formula & symmetry & case & theory & remark & result \\
\hline
(110) K₂Pd₂CoS₄ surface & Fmmm, #69 & 5.3 Å film & PBEsol+SOC & - & density of states within about 0.2 eV of the Fermi energy 0.629 states/eV per atom; highest spin magnetic moment among all atomic sites 1.447 Bohr magnetons; maximum magnitude of the site-projected orbital moment 0.051 Bohr magnetons \\
Hf₃Pd₂NiGaAl₂ & - & slab cut parallel to the (010) plane, about 12 Å thick ({10-10} on the underlying hexagonal axes), with Pt for the outermost Pd & MGGAC & - & density of states within about 0.2 eV of the Fermi energy 0.506 states/eV per atom \\
(101̄0) iron diboride surface & P6₃/mmc, #194 & 7.2 Å film & PBEsol & - & density of states within about 0.2 eV of the Fermi energy 0.360 states/eV per atom; spin polarization P close to the Fermi level -26.83 %; highest spin magnetic moment among all atomic sites 0.769 Bohr magnetons \\
magnesium germanide & P6̄2m, #189 & - & MS-B86bl & - & density of states within about 0.2 eV of the Fermi energy 0.219 states/eV per atom \\
(101) YTi₂Rh₃ surface & P4/mmm, #123 & 8.8 Å film & HSE06 & - & density of states within about 0.2 eV of the Fermi energy 0.443 states/eV per atom \\
La₃RhSe₂ & I4/mmm, #139 & - & HSEsol & - & density of states within about 0.2 eV of the Fermi energy 0.550 states/eV per atom \\
(110) La₃Ni₃Ge₂ surface & Cmcm, #63 & 7.8 Å film & HSE06 & - & density of states within about 0.2 eV of the Fermi energy 0.424 states/eV per atom \\
(110) TaRh₂Ga surface & P4/mmm, #123 & 4.1 Å film & vdW-DF2 & - & density of states within about 0.2 eV of the Fermi energy 0.709 states/eV per atom \\
FePtNi & - & (100) film, about 8 Å thick (on the ordered crystal's own axes), with Co for the outermost Fe & r2SCAN & - & density of states within about 0.2 eV of the Fermi energy 0.856 states/eV per atom; spin polarization P close to the Fermi level -65.92 %; highest spin magnetic moment among all atomic sites 3.210 Bohr magnetons \\
Y2ZnIn & P4/mmm & (110) surface, 10.1 Å film & LDA & - & density of states within about 0.2 eV of the Fermi energy 1.009 states/eV per atom \\
AgCu & Cmmm & (001) surface, 6.9 Å film & PBEsol & doubtful: the k-mesh, or the interpolation on it, may be too coarse & density of states within about 0.2 eV of the Fermi energy 0.239 states/eV per atom \\
(100) beta-molybdenum monoboride surface & - & 6.3 Å film & AM05 & - & density of states within about 0.2 eV of the Fermi energy 0.669 states/eV per atom \\
(101̄0) MgRuAs surface & P6̄2m, #189 & 5.8 Å film & rMS-RPBEl & - & density of states within about 0.2 eV of the Fermi energy 0.702 states/eV per atom \\
Ag₅Al₄ & I4/mmm, #139 & - & r2SCAN & - & density of states within about 0.2 eV of the Fermi energy 0.316 states/eV per atom \\
(001) CoPt₂ surface & I4₁/amd, #141 & 5.7 Å film & r2SCAN & - & density of states within about 0.2 eV of the Fermi energy 0.954 states/eV per atom; spin polarization P close to the Fermi level -57.39 %; highest spin magnetic moment among all atomic sites 2.317 Bohr magnetons \\
Fe2CoPt & I-4m2 & (100) surface, 3.6 Å film & PBEsol & - & density of states within about 0.2 eV of the Fermi energy 1.095 states/eV per atom; spin polarization P close to the Fermi level -59.13 %; highest spin magnetic moment among all atomic sites 2.944 Bohr magnetons \\
(100) IrRh₂Zn surface & I4/mmm, #139 & 7.6 Å film & r2SCAN+rVV10 & - & density of states within about 0.2 eV of the Fermi energy 1.021 states/eV per atom \\
MoIr₅Al₄ & P4/mmm, #123 & - & PBEsol & - & density of states within about 0.2 eV of the Fermi energy 0.322 states/eV per atom \\
Mg₃YCu₃ & - & slab cut parallel to the (0001) plane, about 9 Å thick (on the ordered crystal's own axes), with Li for the outermost Mg & r2SCAN & - & density of states within about 0.2 eV of the Fermi energy 0.523 states/eV per atom \\
(110) FeCoPt surface & I4mm, #107 & 9.5 Å film & PBEsol & - & density of states within about 0.2 eV of the Fermi energy 1.109 states/eV per atom; spin polarization P close to the Fermi level -58.61 %; highest spin magnetic moment among all atomic sites 3.001 Bohr magnetons \\
BaZn & P63/mmc & (11-20) surface, 11.5 Å film & HSE06 & - & density of states within about 0.2 eV of the Fermi energy 0.657 states/eV per atom \\
MgScZr₂ & - & slab cut parallel to the (110) plane, about 9 Å thick, with Li for the outermost Mg & r2SCAN & - & density of states within about 0.2 eV of the Fermi energy 1.332 states/eV per atom \\
(010) FeCo₅Al₆ surface & Cmmm, #65 & 12.0 Å film & r2SCAN-L & - & density of states within about 0.2 eV of the Fermi energy 0.550 states/eV per atom \\
EuPd₃ & - & slab cut parallel to the (111) plane, about 7 Å thick, with Y for the outermost Eu & HSE03 & - & density of states within about 0.2 eV of the Fermi energy 0.363 states/eV per atom; spin polarization P close to the Fermi level 29.25 %; highest spin magnetic moment among all atomic sites 6.146 Bohr magnetons \\